Computed values

crystal; space group; method; remark; E_f [eV per atom]
barium gold arsenide Ba₂AuAs; R-3m; PET-OMat-S (machine-learned potential); -; -0.92
Sr₂AsCl; R-3m; AM05; -; -1.83
sodium lithium telluride NaLi₃Te₂; P-4m2; DFT (LDA); -; -0.99
intermetallic Ba₂Au; Fm-3m; hybrid DFT (HSE06); -; -0.43
intermetallic NiRhPt₄Al₆; I4/mmm; PET-OMat-S (machine-learned potential); -; -0.90
Cu2AlGaI8; C2; rSCAN; doubtful: it includes the strain energy of another functional's geometry; -0.69
LaCuPdAu; Pmmm; hybrid DFT (HSE06); doubtful: it includes the strain energy of another functional's geometry; -0.40
intermetallic CaHfIrAl; F-43m; hybrid DFT (HSE06); -; -0.54
cesium rubidium potassium fluoride CsRb₂KF₄; Imm2; hybrid DFT (HSE06); -; -2.64
intermetallic MgLaY; I4mm; DFT (r2SCAN); -; -0.05
CsNa₂SbSeS₃; Cm; DFT (r2SCAN); -; -1.01
sodium calcium lanthanum bromide NaCaLaBr₆; P3; RPA@r2SCAN; -; -2.26
CaYTeSe; R3m; hybrid DFT (HSE06); doubtful: it includes the strain energy of another functional's geometry; -1.85
intermetallic CoAgNi₄Ga₂; I4/mmm; SCAN+rVV10; doubtful: it includes the strain energy of another functional's geometry; -0.13
Ti2PtS2Se4; P3m1; DFT (LDA); doubtful: it includes the strain energy of another functional's geometry; -0.92
lanthanum ruthenium arsenide LaRu₂As₂; I4/mmm; hybrid DFT (HSE06); -; -0.99